Calculated properties

[HSE06-D3(BJ)//r2SCAN+rVV10 with a ωB97M-V cluster correction] F/α-cristobalite SiO₂(101) at a coverage of 4.9 nm⁻², etch step (*O)3SiF + HCl(g) → (*O)2SiClF + *OH (HCl breaking the Si-O back bond), A_cell = 1.63 nm² (remark: r2SCAN+rVV10 missed its lab check on barriers): activation energy from the adsorbed state = 1.58 eV, ETS (relative to separated reactants) = 1.38 eV, Ea (reverse) = 0.58 eV, effective activation energy Ea,eff (greatest rise from any state to any later state) = 1.58 eV
[HSE06-D3(BJ)//r2SCAN+rVV10 with a CCSD(T) cluster correction] silicon (100)-(2×1) with a single hydrogen on each dimer atom, etch step H2O2(g) → H2O (near the surface, with no covalent bond to it) + O (on its neighbour Si and the site's own Si), with the surface's Si-Si (the named bond) parted (the first reaction of H2O2 near the Si-Si back bond of (*Si)2SiF2; once the site has reacted with 1 HF), 1.18 nm² slab cell (remark: r2SCAN+rVV10 missed its lab check on barriers; another bond may react more easily): activation energy from the adsorbed state = 0.90 eV, ETS relative to the separated reactants = 0.61 eV, Eb,rev = 6.36 eV, max_(i<j) (Ej − Ei) along the reaction path = 0.90 eV